When tin-119 Mössbauer spectra of monoclinic Ca₅SnTe₆ (space group C2/m) is calculated with r²SCAN+rVV10, the isomer shift against CaSnO3 or SnO2 (Sn) is 3.85 mm/s, the quadrupole splitting (Sn) is 0.01 mm/s, the field gradient Vzz (Sn) is -0.085 ×10²¹ V/m² and the field gradient's asymmetry (Sn) is 0.83.
When hexagonal YCuGa (space group P6₃/mmc) is calculated with r²SCAN, the states at the Fermi level is 0.52 per eV per atom.
When antimony-121 Mössbauer spectra of monoclinic Pb₆BiSb₂I₃ (space group C2/m) is calculated with r²SCAN+rVV10, the isomer shift against InSb (Sb) is 0.14 mm/s, the quadrupole coupling (Sb) is 2.05 mm/s, the field gradient Vzz (Sb) is -4.68 ×10²¹ V/m² and the field gradient's asymmetry (Sb) is 0.01.
When YMg2In (space group P4/mmm) is calculated with r²SCAN, the colour CIELAB (L*) is 78, the colour CIELAB (a*) is -1, the colour CIELAB (b*) is -2 and the colour CIELAB (C*) is 2.
When wurtzite LiCl is calculated with r²SCAN + spin-orbit coupling, the valence split off energy is 0.13 eV, the valence spin splitting is 0.00 meV and the conduction spin splitting is 0.00 meV.
We ran r²SCAN on orthorhombic Bi₂Ga₄O₉ (space group Pbam) and found that its electrons per atom (filled shells, Bi 6s) is 1.7, its band centre from the valence band top (filled shells, Bi 6s) is -7.85 eV, its electrons per atom (filled shells, Bi 6p) is 1.4, its band centre from the valence band top (filled shells, Bi 6p) is -2.99 eV, its electrons per atom (filled shells, Ga 4s) is 0.5 and its band centre from the valence band top (filled shells, Ga 4s) is -5.52 eV.
When orthorhombic Rb₂LiCuH₄ (space group Fddd) is calculated with r²SCAN, the mean electron mass is 0.46 m_e.
We ran r²SCAN+rVV10 on monoclinic C₁₀H₁₅N₃O₅ (space group P2₁) and found that its electron mass (normal to the bc plane) is 4.8 m_e.